When a random alloy of Al0.5Pd0.5F3 (R-3c) is calculated with r²SCAN, the mean nearest neighbour distances (Al–F) is 1.82 Å and the mean nearest neighbour distances (Pd–F) is 2.01 Å. When a random solid solution of Si₁₋ₓGeₓ (x = 0.109) (Fd-3m, No. 227) is calculated with r²SCAN, the mean nearest neighbour distances (Si–Si) is 2.36 Å, the mean nearest neighbour distances (Si–Ge) is 2.39 Å and the mean nearest neighbour distances (Ge–Ge) is 2.43 Å. When a random alloy of As2S2.688Se0.312 (P21/c) is calculated with r2SCAN+rVV10, the mean nearest neighbour distances (As–S) is 2.28 Å and the mean nearest neighbour distances (As–Se) is 2.42 Å. When a random solid solution of Sr₄Hf₀.₂₈₆Ti₂.₇₁₄O₁₀ (I4/mmm, No. 139) is calculated with r²SCAN, the mean nearest neighbour distances (Hf–O) is 2.04 Å and the mean nearest neighbour distances (Ti–O) is 1.96 Å.